Within HSE06, a Si interstitial defect in cubic ordered ZnSe₀.₂₅S₀.₇₅ (No. 215) (chemically ordered alloy) (remark: a lower state may be missing; a charge may not be stable; the host's gap may be too narrow; this method missed its lab check) is found to have a trap level E_t − E_v (0/−) of 2.80 eV and a trap depth E_c − E_t (0/−) of 0.23 eV.

Ni substituting for Al at the coincidence interface of Al-terminated θ-CuAl2(001) with O-terminated α-quartz SiO2(0001) (substituting for Al 3.0 Å from the interface plane, one solute atom per 1.08 nm², matched at 3:5 surface cells, rotated by 15°, SiO2 strained by 3.5% and -0.4%) was studied in r²SCAN (remark: not checked against measurements; an idealized interface, with no sites tried inside the SiO2; the partner has distorted; may depend strongly on the coverage; the solute relaxes over 1 Å off that site), where its E_seg relative to a substitutional site in bulk CuAl₂ (negative if bound) equals -0.34 eV.

Within harmonic transition-state theory on r2SCAN+rVV10//rev-vdW-DF2, the reaction SiH3SiHSiH3* → SiH3SiH* + SiH3* on Ni/Si-terminated NiSi(010) (axes b < a < c) (remark: the same calculation in rev-vdW-DF2 missed its lab check on barriers; the surface itself rearranges; an adsorbate has partly split) is found to have a log10 of the rate constant of the forward reaction in s⁻¹ at 200 °C of 9.4, a log10 of the rate constant of the forward reaction in s⁻¹ at 300 °C of 10.1 and a log10 of the rate constant of the forward reaction in s⁻¹ at 400 °C of 10.6.

MoCl₄* + Si* → MoCl₃* + SiCl* at the Si-terminated (110) facet of Mo₃Si with 8.9 Si per nm² already preadsorbed (supercell area of 1.35 nm²) was studied in optB88-vdW//rev-vdW-DF2 (remark: the same calculation in rev-vdW-DF2 missed its lab check on clean surfaces' barriers), where its E_act vs. separately adsorbed reactants equals 0.54 eV and its transition-state energy relative to that on the clean surface, both referenced to the gas phase equals 1.35 eV.

Mg on Ga's site next to a vacancy of As in zinc-blende GaAs (F-43m) (charge -2, atom: As with 3 Ga at 2.42 to 2.43 Å and 1 Mg at 2.61 Å, 2.6 Å from the defect) was studied in r²SCAN, where its net Bader charge on As in the ground state equals -0.91 e and its As Bader charge variation ΔQ with respect to the perfect lattice equals -0.24 e.

the bond scission of adsorbed CHCHCCHCHCHO that gives CHCHCCHCHCO* and H* on rhodium (100) was studied in RPBE//rev-vdW-DF2 (remark: not checked against measurements), where its surface reaction energy ΔE, each adsorbate in its own cell equals -0.48 eV.

Within LAK on r2SCAN geometries, an O atom (neighbours Zn at 1.92 Å (which has 4 O), Zn at 1.97 Å (4 O), In at 2.19 Å (5 O), In at 2.20 Å (6 O); 2.67 Å from the defect) at an O vacancy holding one H (charge +1; as H on metal; the missing O was bonded to 2 In and 2 Zn; nearest metals Zn at 2.0 Å, In at 2.1 Å, In at 2.4 Å, Zn at 2.5 Å and Zn at 3.5 Å) in a-InGaZnO (In:Ga:Zn = 2:1:3) (remark: such values missed their lab check; a learned potential made the glass; the sign means little, as η is near 1) is found to have a ¹⁷O QCC (C_Q) of -1.37 MHz and a quadrupole asymmetry parameter η of 0.96.

Re_Ta in a-Cu₅₀Ta₅₀ (mean of the per-site values) was studied in PBEsol on r2SCAN geometries (remark: not checked against measurements; a learned potential made the glass; only 2 sites gave a value), where its E_sub (vs. bulk Re and bulk Ta) equals -0.11 eV.

Ir impurity in orthorhombic Si2 Ti1 (No. 70) (chemical-potential range limited by precipitation of the pure elements or by vacancies forming spontaneously, without other compounds as competing phases) was studied in RPBE on r2SCAN geometries (remark: the same calculation in r2SCAN missed its lab check; this route is in doubt), where its activation energy for Ti-vacancy-mediated diffusion at equilibrium under Ti-rich conditions, referenced to the most stable site equals 7.80 eV, its equilibrium activation energy for diffusion by the Si vacancy mechanism, relative to its most stable site (Ti-rich limit) equals 1.68 eV, its equilibrium activation energy for diffusion by the Ti vacancy mechanism, relative to its most stable site (Si-rich limit) equals 5.64 eV and its activation energy for Si-vacancy-mediated diffusion at equilibrium under Si-rich conditions, referenced to the most stable site equals 4.17 eV.

hydrolytic cleavage of the germanium–oxygen bond of the GeO₂ model compound Ge(OH)₃-OGe(OH)₃ by H₃O⁺ in aqueous acid (2 added explicit waters, c(etchant) = 1 mol/L, along the associative path) was studied in r2SCAN-D4/SMD//B3LYP-D4 (remark: this method missed its lab check; probably too high, as the hydronium must stay beside the bond), where its Gibbs free energy of association of the separated reactants into the reactant complex at 25 °C equals 10.2 kJ/mol, its Gibbs free energy of the first transition state (Ge-O bond formation) relative to the separated reactants at 25 °C equals 33.7 kJ/mol, its Gibbs free energy of the first intermediate (adduct) relative to the separated reactants at 25 °C equals 30.4 kJ/mol, its ΔG of the second intermediate vs. separated reactants (adduct, 25 °C) equals 38.5 kJ/mol and its Gibbs free energy of the product complex relative to the separated reactants at 25 °C equals 18.5 kJ/mol.

HNMe2 adsorbed on GaN(10-10), with one F on each top Ga and one H on each top N (coverage 1.01 × 10¹⁴ cm⁻², molecular state) was studied in rev-vdW-DF2//r2SCAN+rVV10 (remark: not checked against measurements), where its adsorption energy (negative if bound) equals -0.88 eV.

a wurtzite Al₀.₆₇Sc₀.₃₃N(0001) film sandwiched between two Pt(111) electrodes under short-circuit boundary conditions (8 cation planes thick, ordered alloy with zigzag chains of the rarer cation, fcc Pt strained to fit the film, single domain, with In in place of all the outermost cations at its top interface, polarized toward the top interface, at the interface that the polarization points toward) was studied in r2SCAN+rVV10 (remark: not checked against measurements), where its area-normalised count of contacts from film indium to electrode platinum equals 25.3 per nm², its smallest interatomic separation between film-side In and electrode-side Pt equals 2.70 Å and its average length of interfacial contacts between In atoms of the film and Pt atoms of the electrode equals 2.84 Å.